First-principles data

Fe4PtPd in F-43m, -1% uniaxial strain along [001]
functional: EAM (force field)
strain energy Es: 0.743 meV per atom
σ_uniaxial (tensile > 0): -1.884 GPa

Ag₄Pd₄Mg in I4/mmm, No. 139, -1.5% biaxial strain in the (110) plane
functional: EAM (force field)
strain energy Es: 2.438 meV per atom
mean in-plane stress σ∥ (positive = tensile): -1.678 GPa

Al₆N₅As in R3, No. 146, +1% biaxial strain in the (0001) plane, other dimensions held
functional: SevenNet-l3i5 (machine-learned potential)
strain energy Es: 2.941 meV per atom
mean in-plane stress σ∥ (positive = tensile): 3.767 GPa

In4P2BiSb in Pmm2, -0.5% uniaxial strain along [100]
functional: PBEsol+D3(BJ)
strain energy Es: 0.160 meV per atom
σ_uniaxial (tensile > 0): -0.343 GPa

rhombohedral perovskite CuLaO₃, +1% biaxial strain in the (0001) plane
functional: MACE-MPA-0 (machine-learned potential)
strain energy Es: 1.881 meV per atom
mean in-plane stress σ∥ (positive = tensile): 2.539 GPa

NaSn2As2 in R-3m, +1.5% uniaxial strain along [1-100]
functional: PET-MAD-S 1.6 (machine-learned potential)
strain energy Es: 0.733 meV per atom
σ_uniaxial (tensile > 0): 0.583 GPa

X2-Sc2SiO5 in C2/c, -0.75% biaxial strain in the (001) plane
functional: DFT-r2SCAN
strain energy Es: 1.280 meV per atom
mean in-plane stress σ∥ (positive = tensile): -2.124 GPa

Ga₄Co₄Fe₄NbTa₃ in P4̄3m, No. 215, +3% biaxial strain in the (111) plane, other dimensions held
functional: PET-OMat-S (machine-learned potential)
strain energy Es: 31.85 meV per atom
mean in-plane stress σ∥ (positive = tensile): 12.24 GPa

InSiTe₃, two-dimensional (2D) nanosheet, -1.5% biaxial strain in its plane
functional: PET-OMat-S (machine-learned potential)
strain energy Es: 3.786 meV per atom
average in-plane stress σ2D (+ tensile, − compressive): -0.938 N/m

RhC₆N₆H₃ in P3̄1m, No. 162, -2.4% biaxial strain in the (0001) plane
functional: DFT-r2SCAN
strain energy Es: 0.856 meV per atom
mean in-plane stress σ∥ (positive = tensile): -0.432 GPa

KLaSn2O6 in P4/mmm, +1.2% uniaxial strain along [100]
functional: SCAN
strain energy Es: 1.478 meV per atom
σ_uniaxial (tensile > 0): 3.086 GPa

zinc-blende HgSe in F-43m, +1.2% shear strain between [110] and [001]
functional: Stillinger-Weber (force field)
strain energy Es: 0.288 meV per atom
τ: 0.273 GPa

MnNa₂SiSe₄ in P4̄, No. 81, +0.5% biaxial strain in the (100) plane
functional: MACE-MPA-0+D3(BJ) (machine-learned potential)
remark: doubtful: the cells may differ in a second way, such as a distortion that only some of them made, so their differences needn't come from the stated change
strain energy Es: -7.008 meV per atom
mean in-plane stress σ∥ (positive = tensile): 0.659 GPa

AlTi₅ in Cmmm, No. 65, +1.6% biaxial strain in the (001) plane
functional: DFT-r2SCAN
strain energy Es: 3.136 meV per atom
mean in-plane stress σ∥ (positive = tensile): 2.162 GPa

Mo₂V₇ in C2/m, No. 12, +1.5% biaxial strain in the (100) plane
functional: PET-MAD-S 1.6 (machine-learned potential)
strain energy Es: 4.779 meV per atom
mean in-plane stress σ∥ (positive = tensile): 3.656 GPa

InSc₅N₆ in P4/mmm, No. 123, -1% biaxial strain in the (001) plane
functional: PET-MAD-S 1.6 (machine-learned potential)
strain energy Es: 3.162 meV per atom
mean in-plane stress σ∥ (positive = tensile): -4.527 GPa

Zr₄N₂O₅ in I4cm, No. 108, +2% biaxial strain in the (110) plane, other dimensions held
functional: r2SCAN+rVV10
strain energy Es: 15.09 meV per atom
mean in-plane stress σ∥ (positive = tensile): 9.698 GPa

NiPd₃Fe₄ in I4/mmm, No. 139, +0.8% biaxial strain in the (001) plane
functional: EAM (force field)
strain energy Es: 0.435 meV per atom
mean in-plane stress σ∥ (positive = tensile): 0.618 GPa

IrCuMo₄WTa in Pmm2, No. 25, +1% biaxial strain in the (010) plane
functional: DFT-HSE06
strain energy Es: 4.992 meV per atom
mean in-plane stress σ∥ (positive = tensile): 5.395 GPa

TiNbN2 in P4/mmm, +1.6% biaxial strain in the (001) plane
functional: mBEEF
remark: doubtful
strain energy Es: 9.961 meV per atom

Al₃B₄P₅As₂ in Imm2, No. 44, -0.75% biaxial strain in the (010) plane
functional: DFT-r2SCAN
strain energy Es: 1.529 meV per atom
mean in-plane stress σ∥ (positive = tensile): -1.947 GPa

InGeTe3 in R-3, -1.5% biaxial strain in the (0001) plane
functional: r2SCAN+D3(BJ)
strain energy Es: 4.576 meV per atom
mean in-plane stress σ∥ (positive = tensile): -1.528 GPa

Hf3ZrCN2 in R3m, +4.5% uniaxial strain along [11-20]
functional: PET-OMAD-S (machine-learned potential)
strain energy Es: 23.59 meV per atom
σ_uniaxial (tensile > 0): 12.30 GPa

SnPb₃Se₂Te₂ in P4/mmm, No. 123, -0.75% uniaxial strain along [110]
functional: DFT-r2SCAN
strain energy Es: 0.734 meV per atom
σ_uniaxial (tensile > 0): -0.970 GPa